DFT results

Crystal  Space group  System  Theory  QTAIM (Bader) net atomic charge of In at the saddle point [e]  μ(In) at the transition state [μ_B]  Defect relaxation volume in the saddle-point configuration [Å³]  Shortest In-N interatomic distance at the saddle point [angstrom]  Shortest In-Zr interatomic distance at the saddle point [angstrom]
zirconium nitride (ZrN)  Fm-3m  interstitial In (In_{i}) diffusion  r²SCAN  0.39  0  32.5  2.09  2.40